DFT results

We ran r²SCAN+rVV10 on the silver(100) [Fm-3m]/zinc aluminum selenide (001) [I-4] interface (remark: this method failed a lab check: work of separation) and found that its ideal work of separation (W_sep) is 0.752 J m-2.
When the SrHg(100) [Pm-3m]/calcium hydride (011) [Pnma] interface is calculated with r²SCAN+rVV10 (remark: this method failed a lab check: work of separation), the ideal work of separation (W_sep) is 0.713 J m-2.
We ran r²SCAN with HSE06 band edges on amorphous zirconia with an InMg metal gate (remark: a learned potential made the glass; doubtful) and found that its p-SBH is 4.37 eV.
When the tantalum(110) [Im-3m]/alumina(100) [C2/m] interface, coincidence cell 2 is calculated with r²SCAN+rVV10 (remark: this method failed a lab check: work of separation), the ideal work of separation (W_sep) is 0.842 J m-2.